r²SCAN+rVV10 run on amorphous SiO2 surface with 1.4 free OH/nm², etch step (*O)3Si(OH) + HF(g) → (*O)2SiF(OH) + *OH (HF breaking the Si-O back bond), at the Si that starts bonded to O at 1.62, O at 1.63, O at 1.65 and O at 1.66 Å, whose 1.66 Å bond breaks, 1.45 nm² cell (remark: this method missed its lab check on barriers; one patch of a glass that a learned potential made; one site of one small amorphous model; the surface is metastable, as it has a lower form) finished: activation barrier (from the adsorbed state) = 0.74 eV